HSE06+D3 predicts that Kr [Fm-3m] has a calculated minimum direct band gap of 8.644 eV, a harmonic mean of the directional hole effective masses of 2.830 m0, a G_VRH of 0.88 GPa, a VRH Young's modulus of 2.24 GPa, a single-crystal elastic constant C11 of 2.30 GPa and a single-crystal elastic constant C12 of 1.31 GPa. Experiment gives Kr (solid, Fm-3m) a band gap of 11.6 eV (single crystal).